Computed values

gaseous Y(MeCp)3, name: tris(methylcyclopentadienyl)yttrium; binary-encounter-Bethe (BEB) theory on G0W0 levels//ωB97X-D3(BJ) (remark: not checked against measurements); electron-impact ionization rate constant (Maxwellian EEDF, T_e = 2 eV): 2.9e-15 m³/s; electron-impact ionization rate constant (Maxwellian EEDF, T_e = 3 eV): 1.7e-14 m³/s; electron-impact ionization rate constant (Maxwellian EEDF, T_e = 5 eV): 8.7e-14 m³/s; electron-impact ionization rate constant (Maxwellian EEDF, T_e = 10 eV): 3.9e-13 m³/s
gaseous TiCl(OMe)3, name: chlorotrimethoxotitanium; binary-encounter-Bethe (BEB) theory on G0W0 levels//ωB97X-D3(BJ) (remark: not checked against measurements); electron-impact ionization rate constant (Maxwellian EEDF, T_e = 2 eV): 4e-16 m³/s; electron-impact ionization rate constant (Maxwellian EEDF, T_e = 3 eV): 3.7e-15 m³/s; electron-impact ionization rate constant (Maxwellian EEDF, T_e = 5 eV): 2.6e-14 m³/s; electron-impact ionization rate constant (Maxwellian EEDF, T_e = 10 eV): 1.4e-13 m³/s
gaseous InCl2(hmds), name: (bis(trimethylsilyl)amido)dichloroindium; binary-encounter-Bethe (BEB) theory on Hartree-Fock orbitals with an ωB97M-V threshold (remark: not checked against measurements); electron-impact ionization rate constant (Maxwellian EEDF, T_e = 2 eV): 5.6e-16 m³/s; electron-impact ionization rate constant (Maxwellian EEDF, T_e = 3 eV): 5.2e-15 m³/s; electron-impact ionization rate constant (Maxwellian EEDF, T_e = 5 eV): 3.8e-14 m³/s; electron-impact ionization rate constant (Maxwellian EEDF, T_e = 10 eV): 2.2e-13 m³/s
gaseous Mg(SiH3)Cl, name: chloro(silyl)magnesium; binary-encounter-Bethe (BEB) theory on G0W0 levels//ωB97X-D3(BJ) (remark: not checked against measurements); electron-impact ionization rate constant (Maxwellian EEDF, T_e = 2 eV): 4.2e-16 m³/s; electron-impact ionization rate constant (Maxwellian EEDF, T_e = 3 eV): 3.4e-15 m³/s; electron-impact ionization rate constant (Maxwellian EEDF, T_e = 5 eV): 2.1e-14 m³/s; electron-impact ionization rate constant (Maxwellian EEDF, T_e = 10 eV): 9.7e-14 m³/s
gaseous W(PF3), name: (trifluorophosphine)tungsten; binary-encounter-Bethe (BEB) theory on G0W0 levels//ωB97X-D3(BJ) (remark: not checked against measurements; a ground state's spin is unsure); electron-impact ionization rate constant (Maxwellian EEDF, T_e = 2 eV): 1.6e-15 m³/s; electron-impact ionization rate constant (Maxwellian EEDF, T_e = 3 eV): 7.6e-15 m³/s; electron-impact ionization rate constant (Maxwellian EEDF, T_e = 5 eV): 3.2e-14 m³/s; electron-impact ionization rate constant (Maxwellian EEDF, T_e = 10 eV): 1.2e-13 m³/s
gaseous Si(OMe)2(OiPr), name: isopropoxodimethoxosilicon; binary-encounter-Bethe (BEB) theory on G0W0 levels//ωB97X-D3(BJ) (remark: not checked against measurements); electron-impact ionization rate constant (Maxwellian EEDF, T_e = 2 eV): 5.1e-16 m³/s; electron-impact ionization rate constant (Maxwellian EEDF, T_e = 3 eV): 4e-15 m³/s; electron-impact ionization rate constant (Maxwellian EEDF, T_e = 5 eV): 2.7e-14 m³/s; electron-impact ionization rate constant (Maxwellian EEDF, T_e = 10 eV): 1.5e-13 m³/s
gaseous HBr, name: hydrogen bromide; binary-encounter-Bethe (BEB) theory on G0W0 levels//ωB97X-D3(BJ) (remark: not checked against measurements); electron-impact ionization rate constant (Maxwellian EEDF, T_e = 2 eV): 1.1e-16 m³/s; electron-impact ionization rate constant (Maxwellian EEDF, T_e = 3 eV): 1e-15 m³/s; electron-impact ionization rate constant (Maxwellian EEDF, T_e = 5 eV): 7.1e-15 m³/s; electron-impact ionization rate constant (Maxwellian EEDF, T_e = 10 eV): 3.6e-14 m³/s